First-principles data

1. Tl₂HgBr₄ (space group P4/mmm, No. 123): r2SCAN+rVV10 theoretical density 7.21 g/cm3, ΔE vs. competing phases 22 meV/atom, E_coh 2.40 eV atom⁻¹
2. Rb2PbSnO3 (space group R3m): r²SCAN theoretical density 5.38 g/cm3, ΔE vs. competing phases 31 meV/atom
3. PdInGaTe₃ (space group P3m1, No. 156): PBEsol theoretical density 7.56 g/cm3, density of states at the Fermi energy 0.53 per eV per atom
4. YSc3Ge2C (space group I4mm): r²SCAN theoretical density 4.54 g/cm3, ΔE vs. competing phases 3 meV/atom, E_coh 5.46 eV atom⁻¹, density of states at the Fermi energy 0.06 per eV per atom
5. AgBiO₃ (space group R3̄, No. 148): r²SCAN theoretical density 8.23 g/cm3, ΔE vs. competing phases 61 meV/atom, E_coh 3.40 eV atom⁻¹, density of states at the Fermi energy 0.15 per eV per atom; vs lab value: density 8.18 g/cm³ (ilmenite-type, 296 K, from unit cell, neutron powder diffraction)
6. Li₃MoF₆ (space group R3, No. 146): r2SCAN+U theoretical density 3.65 g/cm3, ΔE vs. competing phases 6 meV/atom
7. ErS (space group Fm3̄m, No. 225): r²SCAN theoretical density 8.22 g/cm3, density of states at the Fermi energy 0.41 per eV per atom; vs lab value: density 8.38 g/cm³
8. PbTe₂ (space group I4/mcm, No. 140): r2SCAN+rVV10 theoretical density 7.75 g/cm3, ΔE vs. competing phases 50 meV/atom, E_coh 2.98 eV atom⁻¹, density of states at the Fermi energy 0.05 per eV per atom
9. SrRh₂O₄ (space group P2₁/m, No. 11): r²SCAN theoretical density 6.34 g/cm3, ΔE vs. competing phases -38 meV/atom, E_coh 5.03 eV atom⁻¹
10. VCr₂AlC₂ (space group P6₃/mmc, No. 194): r²SCAN theoretical density 5.27 g/cm3, ΔE vs. competing phases -23 meV/atom, E_coh 5.38 eV atom⁻¹, density of states at the Fermi energy 0.48 per eV per atom
11. Li8Ta2O5F4 (space group P2/m): r2SCAN+rVV10 theoretical density 5.81 g/cm3, ΔE vs. competing phases 72 meV/atom, E_coh 5.23 eV atom⁻¹
12. Na₃DyCl₆ (space group P2₁/c, No. 14): r2SCAN+rVV10 theoretical density 3.04 g/cm3, ΔE vs. competing phases 7 meV/atom
13. Sc₂Ni₂Sn (space group P4/mbm, No. 127): r2SCAN+rVV10 theoretical density 6.50 g/cm3, ΔE vs. competing phases 9 meV/atom, E_coh 4.95 eV atom⁻¹, density of states at the Fermi energy 0.69 per eV per atom
14. YAgS2 (space group I41md): r2SCAN+rVV10 theoretical density 5.01 g/cm3, ΔE vs. competing phases 20 meV/atom, E_coh 4.97 eV atom⁻¹
15. LiPtSb (space group F4̄3m, No. 216): PBEsol theoretical density 9.42 g/cm3, density of states at the Fermi energy 0.46 per eV per atom
16. Ba₂CaTeO₆ (space group Fm3̄m, No. 225): r²SCAN theoretical density 6.01 g/cm3, ΔE vs. competing phases -93 meV/atom, E_coh 5.18 eV atom⁻¹; vs lab value: density 6.04 g/cm³ (perovskite-type, X-ray density)
17. Ti₂MoRu (space group Fm3̄m, No. 225): r²SCAN theoretical density 8.12 g/cm3, ΔE vs. competing phases 92 meV/atom, E_coh 5.73 eV atom⁻¹, density of states at the Fermi energy 0.84 per eV per atom
18. CsLiHfTe3 (space group Cmcm): r²SCAN theoretical density 5.78 g/cm3, ΔE vs. competing phases 14 meV/atom, E_coh 3.74 eV atom⁻¹
19. Ti₃Mo₃Sn₂B (space group P6̄2m, No. 189): r²SCAN theoretical density 7.70 g/cm3, ΔE vs. competing phases 26 meV/atom, E_coh 5.20 eV atom⁻¹, density of states at the Fermi energy 0.57 per eV per atom
20. Nb4C3S (space group R-3m): r²SCAN theoretical density 7.29 g/cm3, E_coh 7.19 eV atom⁻¹, density of states at the Fermi energy 0.309 per eV per atom
21. Ba₂BiAs₂ (space group Immm, No. 71): r2SCAN+rVV10 theoretical density 6.69 g/cm3, ΔE vs. competing phases 27 meV/atom, E_coh 3.69 eV atom⁻¹, density of states at the Fermi energy 0.36 per eV per atom
22. KMn₂PSe (space group I4mm, No. 107): r2SCAN+rVV10 theoretical density 3.81 g/cm3, ΔE vs. competing phases 30 meV/atom, E_coh 3.73 eV atom⁻¹
23. NaCa₄ (space group P6₃/mmc, No. 194): r2SCAN+rVV10 theoretical density 1.45 g/cm3, E_coh 1.97 eV atom⁻¹
24. LiMoS2 (space group P-1): r²SCAN theoretical density 4.50 g/cm3, ΔE vs. competing phases 12 meV/atom, E_coh 4.42 eV atom⁻¹
25. EuPt₃B (space group P4mm, No. 99): r²SCAN theoretical density 15.30 g/cm3, ΔE vs. competing phases -3 meV/atom, E_coh 5.91 eV atom⁻¹, density of states at the Fermi energy 0.81 per eV per atom
26. CaYN₂H (space group R3m, No. 160): r2SCAN+rVV10 theoretical density 4.22 g/cm3, E_coh 5.02 eV atom⁻¹
27. LuRh₇ (space group Fm3̄m, No. 225): PBEsol theoretical density 12.97 g/cm3, density of states at the Fermi energy 0.92 per eV per atom
28. KBa(BH₄)₂ (space group R3̄m, No. 166): r2SCAN+rVV10 theoretical density 2.50 g/cm3, ΔE vs. competing phases 52 meV/atom, E_coh 3.31 eV atom⁻¹, density of states at the Fermi energy 0.18 per eV per atom
29. Sn₃Se₂Br₂ (space group C2/m, No. 12): r2SCAN+rVV10 theoretical density 5.16 g/cm3, ΔE vs. competing phases 60 meV/atom, E_coh 3.25 eV atom⁻¹
30. YHCl (space group R3̄m, No. 166): r2SCAN+rVV10 theoretical density 3.76 g/cm3, ΔE vs. competing phases -57 meV/atom, E_coh 4.35 eV atom⁻¹, density of states at the Fermi energy 0.15 per eV per atom
31. Nb₁₀O₂₃I₄ (space group Cmm2, No. 35): r2SCAN+rVV10 theoretical density 4.97 g/cm3, ΔE vs. competing phases 24 meV/atom
32. LiYbCl₃ (space group Cmcm, No. 63): r2SCAN+D4 theoretical density 4.68 g/cm3, ΔE vs. competing phases 6 meV/atom